Calculated properties

At the r2SCAN+rVV10 level, HfCp(NMe2)3 adsorbed on bare Ti(0001) (coverage 0.84 per nm², reacted: split into HfC11H21N3 (on Ti) and 2 × H (on Ti), 2 C-H bonds opened) (remark: this method missed its lab check; the slab's magnetism is unchecked; the slab's magnetism is probably much exaggerated; other products may be lower) shows a reactive adsorption energy from the gas (negative if exothermic) of -5.58 eV.
According to ωB97M-V//r2SCAN+rVV10, PF$_{5}$ on α-cristobalite SiO$_{2}$(101) with 4.9 single silanols per nm² (coverage 0.61 per nm², reacted: split into POHF4 (with OH from the surface, unbound) and F (on Si), 1 P-F bond opened) (remark: the same calculation in r2SCAN+rVV10 missed its lab check; other products may be lower) has a reactive adsorption energy from the gas (negative if exothermic) of -1.07 eV.
At the r2SCAN+rVV10 level, the XeF$_{2}$ adsorption complex on OH-covered amorphous InGaZnO$_{4}$, with 6.9 OH groups/nm² (coverage 0.86 per nm², reacted: split into Xe (unbound), F (on Ga and Zn) and F (on Ga), 2 Xe-F bonds opened) (remark: not checked against measurements; one small patch, and a learned potential made the glass; the surface is metastable, as it has a lower form; other products may be lower) shows a reactive adsorption energy from the gas (negative if exothermic) of -1.99 eV.
According to RPBE-D3//r2SCAN+rVV10, SiH2 adsorbed on Si(100)-(2×1), with one Cl on each dimer atom (coverage 0.85 per nm², reacted: SiH2Cl (with Cl from the surface, on Si)) (remark: not checked against measurements; other products may be lower) has a reactive adsorption energy from the gas (negative if exothermic) of -2.65 eV.
According to ωB97M-V//r2SCAN+rVV10, BCl$_{3}$ on an initially clean (100) surface of Si$_{0.5}$Ge$_{0.5}$ with tilted (buckled) dimers in a p(2×2) arrangement (coverage 0.82 per nm², reacted: split into BCl2 (on Ge) and Cl (on Si), 1 B-Cl bond opened) (remark: the same calculation in r2SCAN+rVV10 missed its lab check; one random arrangement of the alloy; other products may be lower) has a reactive adsorption energy from the gas (negative if exothermic) of -2.13 eV.
According to vdW-DF2, ZnEt2 adsorbed on bare CoSi2(111), ending in a Si-Co-Si trilayer (coverage 0.91 per nm², reacted: split into ZnC2H5 (on Co and Si) and C2H5 (on Si), 1 Zn-C bond opened) (remark: not checked against measurements) has a reactive adsorption energy from the gas (negative if exothermic) of -1.78 eV.
At the rev-vdW-DF2 level, BBr$_{3}$ on clean Cu(111) (coverage 1.14 per nm², reacted: split into BBr2 (on Cu) and Br (on Cu), 1 B-Br bond opened) (remark: the same calculation in r2SCAN+rVV10 missed its lab check; other products may be lower) shows a reactive adsorption energy from the gas (negative if exothermic) of -1.40 eV.
At the r2SCAN+rVV10 level, SiMe3Cl adsorbed on bare α-Al2O3(0001) (coverage 0.73 per nm², reacted: split into SiC3H9 (on O) and Cl (on Al), 1 Si-Cl bond opened) (remark: not checked against measurements; other products may be lower) shows a reactive adsorption energy from the gas (negative if exothermic) of -2.12 eV.
At the r2SCAN+rVV10 level, HF adsorbed on the clean ZrN(100) surface (coverage 0.73 per nm², reacted: split into F (on Zr) and H (on Zr), 1 F-H bond opened) (remark: this method missed its lab check; the program warned about an electronic state) shows a reactive adsorption energy from the gas (negative if exothermic) of -2.76 eV.
According to rev-vdW-DF2//r2SCAN+rVV10, atomic O adsorbed on Ge(100)-(2×1), with one H on each dimer atom (coverage 0.78 per nm², reacted: OH (with H from the surface, on Ge)) (remark: not checked against measurements; other products may be lower) has a reactive adsorption energy from the gas (negative if exothermic) of -5.55 eV.
At the rev-vdW-DF2//r2SCAN+rVV10 level, XeF$_{2}$ on clean monoclinic HfO$_{2}$($\bar{1}$11) (coverage 0.76 per nm², reacted: split into Xe (on Hf) and 2 × F (on Hf), 2 Xe-F bonds opened) (remark: not checked against measurements; other products may be lower) shows a reactive adsorption energy from the gas (negative if exothermic) of -2.36 eV.
At the r2SCAN+rVV10 level, Cl$_{2}$/hydroxylated m-ZrO$_{2}$($\bar{1}$11), bridging OH density 4.5 nm⁻² (coverage 0.75 per nm², reacted: split into Cl (on Zr) and OHCl (with OH from the surface, on Zr), 1 Cl-Cl bond opened) (remark: not checked against measurements; other products may be lower) shows a reactive adsorption energy from the gas (negative if exothermic) of -0.97 eV.